Calculations on an O atom (bonded to 2 In and 1 Zn; to 3 In and 1 Zn without the defect; 3.77 Å from the defect) at an O vacancy (charge 0; the missing O was bonded to 2 In and 1 Ga; nearest metals In at 1.9 Å, In at 2.0 Å, Ga at 2.9 Å, Zn at 3.9 Å and Zn at 4.0 Å) in reduced-density amorphous InGaZnO4 (ρ = 5.53 g cm⁻³) with HSE06 on r2SCAN geometries (remark: such values missed their lab check; a learned potential made the glass) yield a nuclear quadrupole coupling constant C_Q of ¹⁷O of 5.97 MHz.